First-principles data

C19H15N3O (P-1) by r2SCAN+rVV10 -> energy of formation 0.02 eV/atom
tetragonal LiCuPu<sub>2</sub>O<sub>2</sub>Se<sub>2</sub> (#115) by r2SCAN -> energy of formation -2.21 eV/atom
tetragonal Ba<sub>2</sub>V<sub>2</sub>OSe<sub>2</sub>F<sub>2</sub> (#139) by r2SCAN -> energy of formation -2.66 eV/atom
Ca2Pt6SnB (R-3m) by r2SCAN -> energy of formation -0.77 eV/atom
tetragonal ZrTi<sub>2</sub>InN (#123) by r2SCAN -> energy of formation -0.99 eV/atom
Cs3CuCd2F9 (C2/m) by r2SCAN -> energy of formation -2.58 eV/atom
trigonal Rb<sub>3</sub>CdNp<sub>2</sub>O<sub>9</sub> (#156) by r2SCAN+U -> energy of formation -2.39 eV/atom
K6NiSi2O8 (P-1) by r2SCAN+U -> energy of formation -2.27 eV/atom
MgB12H12 (Cc) by r2SCAN+rVV10 -> energy of formation -0.25 eV/atom
cubic Ni<sub>3</sub>B<sub>7</sub>O<sub>13</sub>Cl by r2SCAN+U -> energy of formation -2.29 eV/atom
triclinic CdMn<sub>2</sub>(P<sub>2</sub>O<sub>7</sub>)<sub>2</sub> (#2) by r2SCAN+U -> energy of formation -2.32 eV/atom
orthorhombic KTlCdGeTe<sub>4</sub> (#23) by r2SCAN+rVV10 -> energy of formation -0.53 eV/atom
tetragonal Mg<sub>4</sub>Ni<sub>3</sub>In<sub>8</sub> (#115) by r2SCAN -> energy of formation -0.10 eV/atom
monoclinic Hf<sub>8</sub>MoPt<sub>2</sub> (#12) by r2SCAN -> energy of formation -0.41 eV/atom
triclinic ZnGa<sub>2</sub>TeS<sub>3</sub> (#1) by r2SCAN -> energy of formation -0.76 eV/atom
orthorhombic SrRh<sub>2</sub>Ga<sub>3</sub> (#63) by r2SCAN -> energy of formation -0.74 eV/atom
Na3RhH6 (Pnma) by r2SCAN -> energy of formation -0.41 eV/atom
monoclinic NaAgP<sub>2</sub>O<sub>6</sub> (#15) by r2SCAN -> energy of formation -2.03 eV/atom
FeNi3Rh (P1) by r2SCAN -> energy of formation -0.06 eV/atom
tetragonal ScFe<sub>4</sub>Ge<sub>2</sub> (#136) by r2SCAN -> energy of formation -0.23 eV/atom
Sr3ScAs3 (Pnma) by r2SCAN+rVV10 -> energy of formation -1.45 eV/atom
orthorhombic NaLiS (#62) by r2SCAN -> energy of formation -1.40 eV/atom
tetragonal ScRh<sub>2</sub>Sn (#123) by r2SCAN -> energy of formation -0.88 eV/atom
orthorhombic Tl<sub>2</sub>AgZnBr<sub>5</sub> (#36) by r2SCAN+rVV10 -> energy of formation -0.86 eV/atom
hexagonal Sc<sub>5</sub>Sb (#189) by r2SCAN -> energy of formation -0.33 eV/atom
tetragonal Hf<sub>3</sub>Pt<sub>4</sub>Bi<sub>4</sub> (#121) by r2SCAN -> energy of formation -0.71 eV/atom
monoclinic Sr<sub>2</sub>SnO<sub>2</sub>Se<sub>2</sub> (#12) by r2SCAN -> energy of formation -2.10 eV/atom
orthorhombic CuSc<sub>2</sub>InS<sub>4</sub> (#63) by r2SCAN -> energy of formation -1.47 eV/atom
monoclinic BaYb<sub>2</sub>Si<sub>3</sub>O<sub>10</sub> (#11) by r2SCAN -> energy of formation -3.30 eV/atom
tetragonal BaIrSnGe<sub>2</sub> (#107) by r2SCAN -> energy of formation -0.55 eV/atom
Ba7PSe5 (Cmcm) by r2SCAN+rVV10 -> energy of formation -2.04 eV/atom
trigonal K<sub>2</sub>SnAs<sub>2</sub>O<sub>6</sub> (#164) by r2SCAN -> energy of formation -1.69 eV/atom